DFT results

crystal & symmetry & functional & remark & heat of formation [eV per atom] \\
\hline
CN$_2$Zr$_3$ & C2/m & PBE & - & -1.5 \\
Au$_2$CuInSn$_4$ & P2/m & r2SCAN & - & 0.0 \\
NbTaC2 & P4/mmm & PBE & - & -0.6 \\
Re4SSeTe6 & P3m1 & LDA & doubtful: it includes the strain energy of another functional's geometry & 0.1 \\
MnFeCoNi5 & Pmm2 & PBEsol & - & -0.1 \\
AlCaLiP$_2$ & Pmmm & r2SCAN & doubtful: it includes the strain energy of another functional's geometry & -0.3 \\
Mn4Zr3Si6 & I4/mmm & PBE & - & -0.6 \\
Zr2FeNi3 & R-3m & PBEsol & - & -0.4 \\
In$_3$Lu & Pm$\bar{3}$m & LDA & - & -0.4 \\
ordered Sn$_{0.2}$Si$_{0.8}$C & R3m & PET-OMAD-S (machine-learned potential) & - & 0.0 \\
CuLiO$_6$V$_2$ & C2/c & PBE+U & - & -2.1 \\
ordered PbS$_{0.75}$Se$_{0.25}$ & Imm2 & rev-vdW-DF2 & - & -0.6 \\